Calculated properties

crystal; symmetry; system; functional; calculated lowest direct band-gap energy E_dir [eV]; measured
trigonal ordered Sn₀.₂₅Si₀.₇₅C; P3m1; -; GW (G₀W₀@PBEsol); 3.376; -
GaB5N6; P-62m; -2.4% biaxial strain in the (11-20) plane; SCAN; 4.385; -
orthorhombic distrontium silicide; -; -; HSE06@PBE; 0.861; -
orthorhombic PbBr₂ (lead bromide); Cmce; -; PBE0@PBE; 4.107; PbBr2 (Pnma): band gap = 4.23 eV (from exciton spectrum)